Computed values

Formula, Space group, Functional, Formation energy [eV/atom]
Ti3Pt3Ge2Si, I-4m2, r2SCAN, -1.01